crystal  symmetry  method  result
Rb$_{3}$AsSe$_{4}$  #62  r2SCAN+rVV10  occupied Se 4p band centre relative to the VBM -1.29 eV
ZrZnBa$_{2}$Te$_{5}$  #36  r2SCAN+rVV10  occupied Te 5s band centre relative to the VBM -10.52 eV; Te 5p orbital occupancy per atom 5.0; occupied Te 5p band centre relative to the VBM -2.02 eV
TiGaCs$_{2}$Br$_{6}$  #71  r2SCAN+U+rVV10  occupied Ti 3d band centre relative to the VBM -1.99 eV; Br 4p orbital occupancy per atom 5.5; occupied Br 4p band centre relative to the VBM -2.40 eV
KNaTl2Cl8  I-4  r2SCAN+rVV10  occupied Cl 3p band centre relative to the VBM -1.07 eV